When an O atom (bonded to 1 In, 1 Ga and 2 Zn; 3.26 Å from the defect) at an O vacancy with one H 2.6 Å away (charge -1; as H on metal; the missing O was bonded to 3 In and 1 Zn; the metals nearest to the vacant site are In at 1.8 Å, Zn at 2.3 Å, In at 2.3 Å, In at 2.6 Å and Zn at 2.8 Å) in amorphous oxide with a metal composition of In:Ga:Zn = 2:1:3 is calculated with r2SCAN meta-GGA (remark: such values missed their lab check; a learned potential made the glass; it may ionize in a larger cell; metals trap two of the electrons, and in HSE06 such forms are almost never as stable as charge +1), the quadrupole coupling C_Q of ¹⁷O is 2.76 MHz and the field-gradient asymmetry η is 0.79.
When an O atom (bonded to 3 Ga at 1.84 to 1.96 Å) in amorphous In-Ga-Zn oxide (In:Ga:Zn = 1:4:1) (defect-free, quenched sample 5) is calculated with r2SCAN with semicore states (remark: such values missed their lab check; a learned potential made the glass), the quadrupole coupling C_Q of ¹⁷O is 4.81 MHz.
We ran r2SCAN with semicore states on an O atom (bonded to 3 In and 1 Ga at 1.99 to 2.38 Å) in amorphous In-Ga-O with In:Ga = 1:1 (defect-free, quenched sample 8) (remark: such values missed their lab check; a learned potential made the glass) and found that its quadrupole coupling C_Q of ¹⁷O is 1.46 MHz.
When an O atom (bonded to 2 Ga and 1 Zn; 3.16 Å from the defect) at an O vacancy (charge +2; the missing O was bonded to 2 Ga and 1 Zn; nearest metals Ga at 1.9 Å, Zn at 2.6 Å, Ga at 2.6 Å, Ga at 3.3 Å and Zn at 3.4 Å) in amorphous oxide with a metal composition of In:Ga:Zn = 1:3:2 is calculated with HSE06 on r2SCAN geometries (remark: such values missed their lab check; a learned potential made the glass), the quadrupole coupling C_Q of ¹⁷O is -4.65 MHz.
We ran r2SCAN meta-GGA on an O atom (bonded to 2 Ga and 1 Zn; 3.32 Å from the defect) at an O vacancy holding two H (charge +2; as one H on metal and a hydroxyl; the missing O was bonded to 2 Ga and 1 Zn; nearest metals Ga at 1.9 Å, Ga at 1.9 Å, Ga at 3.5 Å, Zn at 3.8 Å and Ga at 3.8 Å) in amorphous Ga-Zn-O with Ga:Zn = 1:1 (remark: such values missed their lab check; a learned potential made the glass; includes a lasting rearrangement of the glass; the sign means little, as η is near 1) and found that its quadrupole coupling C_Q of ¹⁷O is -5.13 MHz and its field-gradient asymmetry η is 0.94.
We ran HSE06 on r2SCAN geometries on an O atom (bonded to 1 In and 2 Ga; 2.80 Å from the defect) at an O vacancy (charge 0; the missing O was bonded to 2 In and 1 Ga; nearest metals Ga at 1.5 Å, In at 1.8 Å, In at 2.3 Å, Ga at 3.4 Å and Ga at 3.4 Å) in amorphous In-Ga-O with In:Ga = 1:2 (remark: such values missed their lab check; a learned potential made the glass) and found that its quadrupole coupling C_Q of ¹⁷O is 6.26 MHz.
When an O atom (bonded to 2 In and 1 Zn; 3.99 Å from the defect) at interstitial H (charge -1; as a hydroxyl; nearest metals In at 2.5 Å, In at 2.6 Å, In at 2.6 Å, Ga at 2.7 Å and Zn at 3.0 Å) in amorphous oxide with a metal composition of In:Ga:Zn = 5:1:3 is calculated with r2SCAN meta-GGA (remark: such values missed their lab check; a learned potential made the glass; it may ionize in a larger cell; metals trap two of the electrons, and in HSE06 such forms are almost never as stable as charge +1), the quadrupole coupling C_Q of ¹⁷O is 3.02 MHz and the field-gradient asymmetry η is 0.54.
We ran r2SCAN meta-GGA on an O atom (bonded to 2 In and 1 Ga; 2.55 Å from the defect) at an O vacancy with one H 2.1 Å away (charge -1; as H on metal; the missing O was bonded to 2 In and 1 Ga; the metals nearest to the vacant site are Ga at 1.5 Å, In at 1.7 Å, In at 2.3 Å, Ga at 3.8 Å and In at 3.9 Å) in amorphous oxide with a metal composition of In:Ga:Zn = 2:1:1 (remark: such values missed their lab check; a learned potential made the glass; metals trap two of the electrons, and in HSE06 such forms are almost never as stable as charge +1) and found that its quadrupole coupling C_Q of ¹⁷O is 5.65 MHz and its field-gradient asymmetry η is 0.23.
When an O atom (bonded to 1 In and 3 Zn; 3.81 Å from the defect) at interstitial H (charge +1; as a hydroxyl; nearest metals In at 2.6 Å, Zn at 2.7 Å, In at 2.7 Å, Ga at 2.7 Å and In at 3.0 Å) in amorphous oxide with a metal composition of In:Ga:Zn = 2:1:2 is calculated with r2SCAN meta-GGA (remark: such values missed their lab check; a learned potential made the glass), the quadrupole coupling C_Q of ¹⁷O is -1.81 MHz and the field-gradient asymmetry η is 0.68.
We ran HSE06 on r2SCAN geometries on an O atom (bonded to 3 In and 1 Zn; 3.24 Å from the defect) at interstitial H (charge -1; as a hydroxyl; nearest metals Ga at 2.4 Å, Ga at 2.5 Å, Zn at 2.5 Å, In at 2.7 Å and In at 2.7 Å) in amorphous oxide with a metal composition of In:Ga:Zn = 3:2:1 (remark: such values missed their lab check; a learned potential made the glass; it may ionize in a larger cell; metals trap two of the electrons, and in HSE06 such forms are almost never as stable as charge +1) and found that its quadrupole coupling C_Q of ¹⁷O is 2.31 MHz.
We ran LAK on r2SCAN geometries on an O atom (bonded to 1 In and 3 Zn; 2.90 Å from the defect) at an O vacancy (charge 0; the missing O was bonded to 2 In and 1 Zn; nearest metals Zn at 1.2 Å, In at 1.9 Å, In at 2.1 Å, Zn at 3.2 Å and Zn at 3.4 Å) in amorphous In-Zn-O with In:Zn = 1:3 (remark: such values missed their lab check; a learned potential made the glass; the sign means little, as η is near 1) and found that its quadrupole coupling C_Q of ¹⁷O is -1.07 MHz.
When an O atom (bonded to 3 In at 2.02 to 2.15 Å) in amorphous In-Ga oxide (In:Ga = 2:1) (defect-free, quenched sample 5) is calculated with r2SCAN with semicore states (remark: such values missed their lab check; a learned potential made the glass), the quadrupole coupling C_Q of ¹⁷O is 5.04 MHz.
We ran r2SCAN meta-GGA on an O atom (bonded to 1 In, 1 Ga and 2 Zn; to 2 In, 1 Ga and 1 Zn without the defect; 3.39 Å from the defect) at an O vacancy (charge 0; the missing O was bonded to 2 In and 2 Zn; nearest metals In at 1.9 Å, In at 1.9 Å, Zn at 2.2 Å, Zn at 2.3 Å and Ga at 3.4 Å) in amorphous InGaZnO4 (cooled at 3 K/ps) (remark: such values missed their lab check; a learned potential made the glass) and found that its quadrupole coupling C_Q of ¹⁷O is -3.39 MHz and its field-gradient asymmetry η is 0.49.
We ran LAK on r2SCAN geometries on an O atom (bonded to 3 Ga; 2.71 Å from the defect) at interstitial H (charge -1; as a hydroxyl; nearest metals Ga at 2.5 Å, Ga at 2.6 Å, Ga at 2.9 Å, Ga at 3.2 Å and Ga at 3.2 Å) in glassy Ga₂O₃ (remark: such values missed their lab check; a learned potential made the glass; it may ionize in a larger cell; metals trap two of the electrons) and found that its quadrupole coupling C_Q of ¹⁷O is 5.17 MHz.
We ran LAK on r2SCAN geometries on an O atom (bonded to 2 In and 2 Zn; 3.11 Å from the defect) at an O vacancy holding two H (charge +2; as one H on metal and a hydroxyl; the missing O was bonded to 1 In and 2 Zn; nearest metals Zn at 1.7 Å, In at 2.1 Å, Zn at 2.5 Å, In at 3.4 Å and In at 3.5 Å) in amorphous In-Zn-O with In:Zn = 2:1 (remark: such values missed their lab check; a learned potential made the glass; the sign means little, as η is near 1) and found that its quadrupole coupling C_Q of ¹⁷O is -1.93 MHz.
We ran LAK on r2SCAN geometries on an O atom (bonded to 4 In at 2.07 to 2.28 Å) (the lower in coupling of 2 such) in glassy In₂O₃ (defect-free, quenched sample 6) (remark: such values missed their lab check; a learned potential made the glass) and found that its quadrupole coupling C_Q of ¹⁷O is -2.11 MHz.
We ran LAK on r2SCAN geometries on an O atom (bonded to 4 Zn; to 3 Zn without the defect; 3.49 Å from the defect) at interstitial H (charge -1; as a hydroxyl; nearest metals Zn at 2.5 Å, Zn at 2.7 Å, Zn at 2.8 Å, Zn at 2.8 Å and Ga at 3.0 Å) in amorphous oxide with a metal composition of In:Ga:Zn = 1:1:4 (remark: such values missed their lab check; a learned potential made the glass; metals trap two of the electrons, and in HSE06 such forms are almost never as stable as charge +1) and found that its quadrupole coupling C_Q of ¹⁷O is -1.15 MHz.
We ran HSE06 on r2SCAN geometries on an O atom (bonded to 3 In and 1 Ga; 3.53 Å from the defect) at interstitial H (charge -1; as a hydroxyl; nearest metals Zn at 2.4 Å, In at 2.7 Å, In at 3.1 Å, Ga at 3.1 Å and Ga at 3.2 Å) in amorphous oxide with a metal composition of In:Ga:Zn = 4:1:1 (remark: such values missed their lab check; a learned potential made the glass; it may ionize in a larger cell; metals trap two of the electrons, and in HSE06 such forms are almost never as stable as charge +1; includes a lasting rearrangement of the glass) and found that its quadrupole coupling C_Q of ¹⁷O is -2.57 MHz.
When an O atom (bonded to 3 In and 1 Ga; 3.27 Å from the defect) at an O vacancy holding two H (charge 0; as two H on metals; the missing O was bonded to 3 In and 1 Ga; nearest metals Ga at 2.1 Å, In at 2.2 Å, In at 2.2 Å, In at 2.3 Å and In at 3.6 Å) in amorphous In-Ga oxide (In:Ga = 3:1) is calculated with HSE06 on r2SCAN geometries (remark: such values missed their lab check; a learned potential made the glass), the quadrupole coupling C_Q of ¹⁷O is -2.60 MHz.
We ran r2SCAN with semicore states on an O atom (bonded to 3 In and 1 Zn at 1.98 to 2.22 Å) in amorphous oxide with a metal composition of In:Ga:Zn = 10:1:1 (defect-free, quenched sample 7) (remark: such values missed their lab check; a learned potential made the glass) and found that its quadrupole coupling C_Q of ¹⁷O is 1.01 MHz.
We ran LAK on r2SCAN geometries on an O atom (bonded to 2 In and 2 Zn at 1.95 to 2.61 Å) in amorphous In-Zn-O with In:Zn = 1:2 (defect-free, quenched sample 6) (remark: such values missed their lab check; a learned potential made the glass) and found that its quadrupole coupling C_Q of ¹⁷O is 1.61 MHz.
When an O atom (bonded to 1 In and 2 Zn; 3.53 Å from the defect) at interstitial H (charge -1; as a hydroxyl; nearest metals Zn at 2.5 Å, Zn at 2.6 Å, Ga at 2.6 Å, Zn at 2.7 Å and Zn at 3.0 Å) in amorphous In-Ga-Zn oxide (In:Ga:Zn = 5:1:6) is calculated with HSE06 on r2SCAN geometries (remark: such values missed their lab check; a learned potential made the glass; it may ionize in a larger cell; metals trap two of the electrons, and in HSE06 such forms are almost never as stable as charge +1; includes a lasting rearrangement of the glass), the quadrupole coupling C_Q of ¹⁷O is 5.14 MHz.
We ran r2SCAN with semicore states on an O atom (bonded to 1 Ga and 3 Zn at 1.82 to 2.04 Å) in amorphous oxide with a metal composition of In:Ga:Zn = 1:3:6 (defect-free, quenched sample 6) (remark: such values missed their lab check; a learned potential made the glass) and found that its quadrupole coupling C_Q of ¹⁷O is -3.11 MHz.
We ran LAK on r2SCAN geometries on an O atom (bonded to 3 Ga; 2.86 Å from the defect) at an O vacancy with one H 2.2 Å away (charge -1; as H on metal; the missing O was bonded to 2 Ga and 1 Zn; the metals nearest to the vacant site are Ga at 1.6 Å, Ga at 1.7 Å, Zn at 2.4 Å, Ga at 3.0 Å and Ga at 3.1 Å) in amorphous Ga-Zn-O with Ga:Zn = 5:1 (remark: such values missed their lab check; a learned potential made the glass; metals trap two of the electrons) and found that its quadrupole coupling C_Q of ¹⁷O is 5.29 MHz.